First-principles data

compound, functional, remark, work of separation [J/m²]
film of P4/mmm NbIr(101) on R3̄m RbSmS₂(101̄4), r²SCAN+rVV10, this method failed a lab check: work of separation, 1.30